[OFR2] V3W2Al (P4/mmm): density of states within about 0.2 eV of the Fermi level = 0.749 states/eV per atom
[MS-B86bl] Co3PdNi (R3m): density of states within about 0.2 eV of the Fermi level = 0.926 states/eV per atom, spin polarisation near the Fermi level = -65.72 %, largest spin moment on one atom = 1.900 μB